With RPBE on r2SCAN geometries, we obtain for Ga substituting for Ta in amorphous Ni50Ta50 (mean over sites) (remark: the same calculation in r2SCAN missed its lab check; a learned potential made the glass; only 2 sites gave a value; sites were chosen for an easy hop of the host's atom) a ΔQ relative to Ta self-diffusion (ΔEm − Eb, vacancy mechanism, Eb > 0 for attraction) of -0.02 eV. With r2SCAN, we obtain for P substituting for Ta in amorphous TaB2 (mean over sites) (remark: not checked against measurements; a learned potential made the glass; some hops differ from the host atom's; only 2 sites gave a value; sites were chosen for an easy hop of the host's atom) a ΔQ relative to Ta self-diffusion (ΔEm − Eb, vacancy mechanism, Eb > 0 for attraction) of -1.94 eV. With RPBE on r2SCAN geometries, we obtain for Pd substituting for Ta in amorphous Ir45Ta55 (mean over sites) (remark: the same calculation in r2SCAN missed its lab check; a learned potential made the glass; only 1 site gave a value; sites were chosen for an easy hop of the host's atom) a ΔQ relative to Ta self-diffusion (ΔEm − Eb, vacancy mechanism, Eb > 0 for attraction) of -0.12 eV. With r2SCAN, we obtain for Ga substituting for Ta in amorphous Cu50Ta50 (mean over sites) (remark: this method missed its lab check; a learned potential made the glass; only 2 sites gave a value; sites were chosen for an easy hop of the host's atom) a ΔQ relative to Ta self-diffusion (ΔEm − Eb, vacancy mechanism, Eb > 0 for attraction) of -0.08 eV.